r²SCAN predicts that an In atom (bonded to 6 O; 3.89 Å from the defect) at an O vacancy (charge 0; the missing O was bonded to 1 In, 1 Ga and 2 Zn; nearest metals Ga at 1.7 Å, In at 1.8 Å, Zn at 2.5 Å, Zn at 2.6 Å and Ga at 3.4 Å) in amorphous InGaZnO4 (cooled at 270 K/ps) (remark: such values missed their lab check, which had only other elements; a learned potential made the glass; the sign means little, as η is near 1) has a C_Q(¹¹⁵In) of 180 MHz and a η_Q of 0.99.